Calculated properties

ligand exchange reaction [Rh(H2O)6]³⁺ + C3H3N2⁻ → [Rh(C3H4N2)(OH)(H2O)4]²⁺ + H2O in water, ligand, in any protonation state: imidazole | LC-ωPBE-D3(BJ)/SMD//B3LYP-D4 with no outer waters (remark: the same calculation in ωB97M-V/SMD missed its lab check; the method's mean absolute error on like measurements is 10.4 log units) | lg K for complex formation at 25 °C: 37.2
[Fe(C2H7NO)(H2O)4]²⁺ + C2H7NO = [Fe(C2H7NO)2(H2O)2]²⁺ + 2 H2O (aqueous), ligand, in any protonation state: ethanolamine | ωB97M-V/C-PCM//B3LYP-D4 with no outer waters (remark: the same calculation in ωB97M-V/SMD missed its lab check) | lg K for complex formation at 25 °C: 6.5
[Au(NO3)(H2O)3]²⁺ + NO3⁻ = [Au(NO3)2(H2O)2]⁺ + H2O (aqueous), ligand, in any protonation state: nitrate | PBE0-D3(BJ)/SMD//B3LYP-D4 with 12 explicit outer waters (remark: the same calculation in ωB97M-V/SMD missed its lab check; the method's mean absolute error on like measurements is 3.3 log units) | lg K for complex formation at 25 °C: -0.2
[Sn(C2H9N2)(OH)(H2O)3]²⁺ + C2H8N2 = [Sn(C2H8N2)(C2H9N2)(OH)]²⁺ + 3 H2O (aqueous), ligand, in any protonation state: ethylenediamine | PBE0-D3(BJ)/SMD//B3LYP-D4 with no outer waters (remark: the same calculation in ωB97M-V/SMD missed its lab check; the method's mean absolute error on like measurements is 10.0 log units) | lg K for complex formation at 25 °C: 12.0
anation of [CoBr(H2O)5]⁺ by Br⁻ to yield [CoBr2(H2O)4] and H2O in aqueous medium | ωB97M-V/SMD//B3LYP-D4 with no outer waters (remark: this method missed its lab check; the method's mean absolute error on like measurements is 9.3 log units) | lg K for complex formation at 25 °C: 4.3 | standard reaction Gibbs energy at 25 °C: -24.8 kJ/mol
reaction [Pb(H2O)6]²⁺ + Br⁻ ⇌ [PbBr(H2O)4]⁺ + 2 H2O in aqueous solution | LC-ωPBE-D3(BJ)/SMD//B3LYP-D4 with no outer waters (remark: the same calculation in ωB97M-V/SMD missed its lab check; the method's mean absolute error on like measurements is 10.4 log units) | lg K for complex formation at 25 °C: 8.5
the aqueous equilibrium [Hg(C3H3O4)(OH)(H2O)2] + C3H2O4²⁻ ⇌ [Hg(C3H2O4)2(H2O)]²⁻ + 2 H2O, ligand, in any protonation state: malonate | ωB97M-V/SMD//B3LYP-D4 with no outer waters (remark: this method missed its lab check; the method's mean absolute error on like measurements is 9.3 log units) | lg K for complex formation at 25 °C: 8.1 | standard reaction Gibbs energy at 25 °C: -46.0 kJ/mol
complexation equilibrium [Sn(C3H2O4)(H2O)2](aq) + C3H2O4²⁻(aq) ⇌ [Sn(C3H2O4)2]²⁻(aq) + 2 H2O, ligand, in any protonation state: malonate | DLPNO-CCSD(T)/CBS//B3LYP-D4 plus ωB97M-V/SMD solvation with no outer waters (remark: the same calculation in ωB97M-V/SMD missed its lab check; the method's mean absolute error on like measurements is 9.5 log units) | lg K for complex formation at 25 °C: 11.9